rev-vdW-DF2 run on As1 Bi1(011̄5) surface in R3m, rhombohedral finished: surface energy = 0.48 J/m²
DFT (r2SCAN) run on Al3 Mn1(101̄0) surface in P6̄m2, hexagonal finished: surface energy = 1.31 J/m²
DFT (r2SCAN) run on O4 Sr2 Ta1(001) surface in I4/mmm, tetragonal finished: surface energy = 0.37 J/m²
DFT (r2SCAN) run on O1 Sc3 Sn1(110) surface in P4/mbm, tetragonal finished: surface energy = 1.16 J/m²
DFT (r2SCAN) run on B8 AlP(112̄2) surface finished: surface energy = 0.78 J/m²
DFT (r2SCAN) run on chalcopyrite CuInS₂(101) surface finished: surface energy = 0.53 J/m²
DFT (r2SCAN) run on Ca3 Ge3 Tl2(001) surface in Pnma, orthorhombic, another termination finished: surface energy = 0.66 J/m²
DFT (r2SCAN) run on Fe3Al2Si in P-3m1, (10-13) surface finished: surface energy = 1.83 J/m²
r2SCAN+D4 run on Hf2 P1 Se2(0001) surface in R3̄m, rhombohedral finished: surface energy = 0.13 J/m²
DFT (r2SCAN) run on α-Ti₃O₅(001) surface finished: surface energy = 1.00 J/m²
DFT (r2SCAN) run on Ti6AlC4 in Pmma, (101) surface finished: surface energy = 2.45 J/m²
DFT (r2SCAN) run on Ga2 Ni1 Zr6(101̄1) surface in P6̄2m, hexagonal finished: surface energy = 1.89 J/m²